Calculated properties

V2LaNaO6 (P4mm, No. 99) by r2SCAN+U -> maximum atomic magnetic moment μ_max 0.96 μB, magnetization 0.00 T, abs((N_↑ − N_↓)/(N_↑ + N_↓)) at E_F 0.0 %, ferromagnetic stabilization energy relative to the lowest competing magnetic order -6 meV per magnetic atom
Li2BaO2 (Pnma) by r2SCAN meta-GGA -> calculated E_g (direct) 3.86 eV
CuK3O2 (P4_2/mnm, No. 136), spin polarization neglected by r2SCAN meta-GGA -> calculated E_g (direct) 2.09 eV
CoVO3 (Cmcm) by r2SCAN meta-GGA -> calculated bandgap energy 0.95 eV